Computed values

* LiF in Fm-3m: GW (G0W0 from PBE) calculated Eg 13.52 eV [experimental value: band gap = 13.7 eV (single crystal, optical absorption)]
* Fe6PtCo in P4/mmm: MACE-MPA-0 (machine-learned potential) V/N 12.4 A^3/atom
* GeV3C3Sn in Pmm2, at 6 GPa: GGA-PBEsol longest C–X distance (X = first-shell neighbor) 2.113 angstrom, ΔV/V0 -3.913 %
* palladium bismuth aluminum iodide (Pd3Bi2AlI2) in I-4m2: rSCAN (remark: doubtful: it includes the strain energy of another functional's geometry) ΔHf -0.34 eV/atom
* A15 Nb3Pb: revPBE calculated Eg 0.00 eV [experimental value: band gap = 0 eV (A15, a metal, no gap)]
* Ca2 O6 P1 Sb1 in Fm-3m, at 12 GPa: MACE-MPA-0 (machine-learned potential) (remark: without LO-TO splitting) highest Γ-point phonon frequency 880 cm-1
* Br2 F2 Sn1 in Cmmm, on the lattice of TiF2Br2: PBE+D3(BJ) CBM effective mass 0.37 m0
* NbW3S8 in Cm, -3% uniaxial strain along [010], other dimensions held: LAK density of states within about 0.4 eV of the Fermi energy 0.284 states/eV per atom